Computed values

Task: estimate the HSE06 ΔSCF on r2SCAN+rVV10 geometries result for a surface O atom (bonded to H and Si, and to Hf of the adsorbate; level with the adsorbate-free surface's top heavy atom) beside the adsorbed product of the step O-Hf(NEtMe)3* + H2O2 → O-Hf(NEtMe)2(OOH)* + HNEtMe (earlier: Hf(NEtMe)4 binds at O-H and loses NEtMe as HNEtMe) on (101)-oriented α-cristobalite SiO2 with a single-silanol surface concentration of 4.9 × 10¹⁴ cm⁻² (areal coverage of 0.61 per square nanometer) (remark: its lab check passed, but had no case like this; the product may have lower forms).
Answer: O 1s core-electron binding energy (CEBE) from the adsorbate-free substrate's vacuum level on a scale anchored to one measured line 539.12 eV and XPS chemical shift of O 1s from the substrate component 1.17 eV